DFT results

beta-trisilicon tetranitride, Se dopant on a N site, +1 charged defect at the 2c N site on the threefold rotation axis; r²SCAN; interatomic separation r(Se-Si) for the 3 Si atoms closest to Se 2.18 angstrom; Se–Si stretching force constant for the 3 nearest Si neighbors 13.1 eV/Å²
4H-carborundum (P6₃mc), Se dopant on a C site, 4H, C(h) site, q = +2; HSE; interatomic separation r(Se-Si) for the 3 Si atoms closest to Se 2.22 angstrom; Se–Si stretching force constant for the 3 nearest Si neighbors 12.2 eV/Å²; separation between selenium and its 4th closest neighboring silicon atom 2.24 angstrom; bond-stretching force constant k between Se and its 4th closest Si atom 10.9 eV/Å²
c-elemental silicon, substitutional Se dopant, in the q = +2 charge state; r²SCAN; interatomic separation r(Se-Si) for the 4 Si atoms closest to Se 2.51 angstrom; Se–Si stretching force constant for the 4 nearest Si neighbors 2.5 eV/Å²